Calculated properties

Pt2Al3 (P-3m1, no. 164), free-standing [2-1-10] nanowire (d = 0.49 nm), 5 atoms per unit cell, composition Al3Pt2 by PBEsol on rescaled r2SCAN geometries (remark: not checked against measurements; partly reconstructed from the ideal cut) -> formation energy per atom relative to the parent bulk crystal at 0 K 1.498 eV atom⁻¹, (E − E_bulk)/A at 0 K (A the nominal surface area) 1.85 J m⁻²
Co (cobalt metal) (Fm-3m, no. 225), suspended (111)-oriented film, 4 nm in thickness,, 20-layer slab by RPBE on rescaled PBEsol geometries (remark: not checked against measurements) -> formation energy per atom relative to the parent bulk crystal at 0 K 0.063 eV atom⁻¹, (E − E_bulk)/A at 0 K (A the nominal surface area) 1.84 J m⁻²
AuAl2 (gold dialuminide) (Fm-3m, no. 225), suspended (111)-oriented film, 0.69 nm in thickness,, 6 atomic planes, both surfaces ending in Al 0.87 Å above the adjacent Au plane as cut by r2SCAN (remark: not checked against measurements) -> formation energy per atom relative to the parent bulk crystal at 0 K 0.388 eV atom⁻¹, (E − E_bulk)/A at 0 K (A the nominal surface area) 1.19 J m⁻²
NbP (niobium monophosphide) (I4_1md, no. 109), free-standing [100] nanowire (d = 1.71 nm), 48 atoms per unit cell, composition Nb24P24 by r2SCAN (remark: not checked against measurements; magnetic here, unlike the bulk, perhaps spuriously) -> formation energy per atom relative to the parent bulk crystal at 0 K 0.529 eV atom⁻¹, (E − E_bulk)/A at 0 K (A the nominal surface area) 2.26 J m⁻²
TaC (tantalum(IV) carbide) (Fm-3m, no. 225), free-standing [110] nanowire (d = 0.79 nm), 14 atoms per unit cell, composition Ta7C7 by r2SCAN (remark: not checked against measurements; magnetic here, unlike the bulk, perhaps spuriously) -> formation energy per atom relative to the parent bulk crystal at 0 K 1.187 eV atom⁻¹, (E − E_bulk)/A at 0 K (A the nominal surface area) 3.38 J m⁻²
Al3Ti (titanium trialuminide) (I4/mmm, no. 139), suspended (112)-oriented film, 2.97 nm in thickness,, D0₂₂ (tI8) structure, thickness 13 atomic layers by RPBE on rescaled r2SCAN geometries (remark: not checked against measurements) -> formation energy per atom relative to the parent bulk crystal at 0 K 0.093 eV atom⁻¹, (E − E_bulk)/A at 0 K (A the nominal surface area) 1.38 J m⁻²
Al3Hf (I4/mmm, no. 139), free-standing [100] nanowire (d = 0.62 nm), D022, Al5Hf2 per repeat unit, i.e. 7 atoms by r2SCAN (remark: not checked against measurements; magnetic here, unlike the bulk, perhaps spuriously) -> energy per atom relative to the bulk crystal at 0 K (excess atoms referenced to Hf metal) 1.437 eV atom⁻¹, 0 K surface excess energy per nominal area with a metallic Hf reservoir for off-stoichiometric atoms 2.11 J m⁻²
Al3Zr (zirconium trialuminide) (I4/mmm, no. 139), suspended (101)-oriented film, 1.22 nm in thickness,, D0_23 structure, 25-layer slab, both surfaces Al-terminated, cut plane 0.49 Å above the next Al layer by RPBE on rescaled r2SCAN geometries (remark: not checked against measurements) -> energy per atom relative to the bulk crystal at 0 K (excess atoms referenced to Al metal) 0.298 eV atom⁻¹, 0 K surface excess energy per nominal area with a metallic Al reservoir for off-stoichiometric atoms 1.65 J m⁻²
OsSi (osmium monosilicide) (Pm-3m, no. 221), free-standing [100] nanowire (d = 1.52 nm), 42 atoms per unit cell, composition Os21Si21 by RPBE on rescaled r2SCAN geometries (remark: not checked against measurements) -> formation energy per atom relative to the parent bulk crystal at 0 K 0.467 eV atom⁻¹, (E − E_bulk)/A at 0 K (A the nominal surface area) 2.19 J m⁻²
Rh (elemental rhodium) (Fm-3m, no. 225), suspended (111)-oriented film, 3.95 nm in thickness,, 18-layer slab by RPBE on rescaled r2SCAN geometries (remark: not checked against measurements) -> formation energy per atom relative to the parent bulk crystal at 0 K 0.079 eV atom⁻¹, (E − E_bulk)/A at 0 K (A the nominal surface area) 1.78 J m⁻²